[LMBJ] Al2Se3 (Cmc21): average electron effective mass = 0.60 mₑ
[DFT (PBEsol)] AcLaTl2Te2Se2 (P2/m, no. 10): average electron effective mass = 0.76 mₑ
[r2SCAN+D3(BJ)] NaCN4H3O (Pmma), sheet, 1 layer (remark: doubtful): average electron effective mass = 1.13 mₑ
[HISS+SOC] GaAlSe3 (Cmc21, no. 36): average electron effective mass = 0.38 mₑ
[LAK] SiSTe (P21/c, no. 14): average electron effective mass = 0.74 mₑ
[HISS+SOC] Ga2TeSe (Pnma), sheet, 2 layers (remark: doubtful: the result may have an error that comes from the set-up or the analysis): average electron effective mass = 0.22 mₑ
[DFT (r2SCAN)] Ba2SrIn2AsP3 (Cm, no. 8): average electron effective mass = 0.31 mₑ
[DFT (r2SCAN)] MgZnCdSe2Te (Cmc21, no. 36): average electron effective mass = 0.15 mₑ
[DFT (PBEsol)] In4SiGeS10 (P1, no. 1): average electron effective mass = 0.28 mₑ
[GLLB-SC] Ga2BP3 (P3m1) (remark: doubtful): average electron effective mass = 0.25 mₑ
[DFT (r2SCAN)] Pb4STeSe2 (P21/m, no. 11) (remark: doubtful): average electron effective mass = 0.16 mₑ
[hybrid DFT (HSE06)] Cs2KMoBr4Cl2 (I4/mmm, no. 139): average electron effective mass = 0.75 mₑ
[HSE06+D3(BJ)] SeS3 (P1, no. 1): average electron effective mass = 0.36 mₑ
[hybrid DFT (HSE06)] Sr2ScBiO6 (R-3, no. 148): average electron effective mass = 0.61 mₑ
[rVV10] Ca2MnBr6 (C2/m, no. 12), nanosheet, 1-layer-thick film: average electron effective mass = 1.58 mₑ
[DFT (r2SCAN)] MgBe7C4 (P-43m, no. 215): average electron effective mass = 0.29 mₑ